Calculated properties

r2SCAN run on rhombohedral Y2ScFe6Os3B6 [R-3m] finished: maximum local magnetic moment = 2.09 Bohr magnetons, saturation magnetic polarisation J_s = 0.64 T, modulus of the electron spin polarization P(E_F) = 54 %, lowest energy among non-FM spin configurations, referenced to FM = 16 meV per magnetic atom
r2SCAN run on hexagonal Ti3Fe3GaGe2 [P-62m] finished: incompressibility = 139 GPa
r2SCAN run on tetragonal Mo3Fe2 [P4/mbm], spin polarisation off finished: average volume per atom = 13.5 Å³/atom
r2SCAN run on orthorhombic CaLaPtAuAs2 [Pmma] finished: calculated band gap E_g = 0.00 eV
r2SCAN run on monoclinic Zn2ScNbN4 [Pm] finished: heat of formation = -0.96 eV/atom
r2SCAN run on orthorhombic LaCr3 [Cmcm] finished: average volume per atom = 20.4 Å³/atom
r2SCAN run on rhombohedral Ba4Ag3Au15 [R32] finished: density ρ = 12.50 g/cc, atomisation energy per atom = 3.60 eV/atom, total density of states (TDOS) at E_F = 0.209 per eV per atom
r2SCAN+rVV10 run on monoclinic Y2TiO7 [C2/m] finished: density ρ = 4.20 g/cc, signed distance to the hull of all other phases (positive above) = 152 meV per atom, atomisation energy per atom = 6.25 eV/atom